Compound	Symmetry	Functional	Result
K2BaPb3O8	R3m	r2SCAN	average QTAIM atomic volume of K 20.9 Å3; average QTAIM atomic volume of Ba 30.8 Å3; average QTAIM atomic volume of Pb 15.0 Å3; average QTAIM atomic volume of O 16.8 Å3
AsPO4	Pnma	r2SCAN+rVV10	average QTAIM atomic volume of As 14.9 Å3; average QTAIM atomic volume of P 2.8 Å3; average QTAIM atomic volume of O 14.2 Å3
YSc$_{4}$Mg$_{15}$	P4/mmm, no. 123	r2SCAN	average QTAIM atomic volume of Y 23.0 Å3; average QTAIM atomic volume of Sc 18.7 Å3; average QTAIM atomic volume of Mg 24.7 Å3
SrMg$_{2}$Hf$_{2}$O$_{7}$	I4/mmm, no. 139	r2SCAN	average QTAIM atomic volume of Sr 17.6 Å3; average QTAIM atomic volume of Mg 4.7 Å3; average QTAIM atomic volume of Hf 9.6 Å3; average QTAIM atomic volume of O 14.7 Å3